DFT results

At the DFT-HSE06 level, monoclinic Cs-Ag-Au-Bi compound Cs₈AgAu₃Bi₄ [#12] (remark: doubtful: it includes the strain energy of another functional's geometry) shows an energy of mixing ΔE_mix (reference states: Cs₂AuBi and Cs₂AgBi, both in space group Cmcm) of 0.944 meV/atom.

At the PBE0 level, monoclinic Cs-Ag-Au-Bi compound Cs₄AgAuBi₂ [#12] (remark: doubtful: it includes the strain energy of another functional's geometry) shows an energy of mixing ΔE_mix (reference states: Cs₂AuBi and Cs₂AgBi, both in space group Cmcm) of 1.779 meV/atom.